DFT results

Ba2Fe2Ti4O13 (C2/m, monoclinic) by r²SCAN+U -> total magnetic moment per atom 0.00 Bohr magnetons per atom
KPu(AsO4)2 (C2/m, monoclinic) by r2SCAN meta-GGA -> total magnetic moment per atom 0.25 Bohr magnetons per atom
Rb4CuCd3F12 (I4/mmm, tetragonal) by r²SCAN+U -> total magnetic moment per atom 0.05 Bohr magnetons per atom
Y4SiSb2 (I-42d, tetragonal) by r²SCAN+rVV10 -> total magnetic moment per atom 0.26 Bohr magnetons per atom
PtAuCl4 (P-1, triclinic) by r²SCAN+rVV10 -> total magnetic moment per atom 0.00 Bohr magnetons per atom
potassium tetrachlorocobaltate (K2CoCl4) (P21/m, monoclinic) by r²SCAN+U+rVV10 -> total magnetic moment per atom 0.00 Bohr magnetons per atom
AmTl9Po6 (I4/m, tetragonal) by r²SCAN+rVV10 -> total magnetic moment per atom 0.38 Bohr magnetons per atom
AcCo2PaO6 (R-3, rhombohedral) by r²SCAN+U -> total magnetic moment per atom 0.60 Bohr magnetons per atom
(O2)BiF6 (P-1, triclinic) by r²SCAN+rVV10 -> total magnetic moment per atom 0.00 Bohr magnetons per atom
CsNiCl3 (P63/mmc) by r²SCAN+U+rVV10 -> total magnetic moment per atom 0.00 Bohr magnetons per atom
BaSrCu2O4 (P4/mmm, tetragonal) by r²SCAN+U -> total magnetic moment per atom 0.00 Bohr magnetons per atom
CdCo3P8O24 (C2, monoclinic) by r²SCAN+U -> total magnetic moment per atom 0.00 Bohr magnetons per atom
K4Mn2O7 (C2/m) by r²SCAN+U -> total magnetic moment per atom 0.00 Bohr magnetons per atom
SrCuMgF6 (C2/c) by r²SCAN+U -> total magnetic moment per atom 0.11 Bohr magnetons per atom
Na2SrPuF8 (I-4m2, tetragonal) by r2SCAN meta-GGA -> total magnetic moment per atom 0.33 Bohr magnetons per atom
Y2CoAgC (P4/mmm, tetragonal) by r2SCAN meta-GGA -> total magnetic moment per atom 0.00 Bohr magnetons per atom
TiNbNi14 (P4/mmm, tetragonal) by r2SCAN meta-GGA -> total magnetic moment per atom 0.34 Bohr magnetons per atom
La4RhAg (C2/c, monoclinic) by r2SCAN meta-GGA -> total magnetic moment per atom 0.05 Bohr magnetons per atom
Ba6Si2Sb (Immm) by r2SCAN meta-GGA -> total magnetic moment per atom 0.07 Bohr magnetons per atom
EuFe2AsN (Cmcm, orthorhombic) by r2SCAN meta-GGA -> total magnetic moment per atom 0.00 Bohr magnetons per atom
C3H6Cl4CuN2O (P21/c, monoclinic) by r²SCAN+rVV10 -> total magnetic moment per atom 0.00 Bohr magnetons per atom
Mg2Cr3TiS8 (R-3m, rhombohedral) by r2SCAN meta-GGA -> total magnetic moment per atom 0.71 Bohr magnetons per atom
CaCuPdF6 (P42nm, tetragonal) by r²SCAN+U -> total magnetic moment per atom 0.00 Bohr magnetons per atom
Sr3U2PuN6 (C2/m, monoclinic) by r2SCAN meta-GGA -> total magnetic moment per atom 0.66 Bohr magnetons per atom
Sr2Mn12As7 (P-6, hexagonal) by r2SCAN meta-GGA -> total magnetic moment per atom 0.04 Bohr magnetons per atom
Zr3Au2In (P4/mmm, tetragonal) by r2SCAN meta-GGA -> total magnetic moment per atom 0.01 Bohr magnetons per atom
NbVRhPt (Pmmm, orthorhombic) by r2SCAN meta-GGA -> total magnetic moment per atom 0.00 Bohr magnetons per atom
Na3CeSc2S6 (C2/m, monoclinic) by r2SCAN meta-GGA -> total magnetic moment per atom 0.08 Bohr magnetons per atom
Ba2CoRhGa6 (R-3m, rhombohedral) by r2SCAN meta-GGA -> total magnetic moment per atom 0.00 Bohr magnetons per atom
UNpN4 (R-3m, rhombohedral) by r2SCAN meta-GGA -> total magnetic moment per atom 0.17 Bohr magnetons per atom
Nb8V2Mo (C2/m, monoclinic) by r2SCAN meta-GGA -> total magnetic moment per atom 0.00 Bohr magnetons per atom
Rb3Re2O8 (R-3m) by r2SCAN meta-GGA -> total magnetic moment per atom 0.08 Bohr magnetons per atom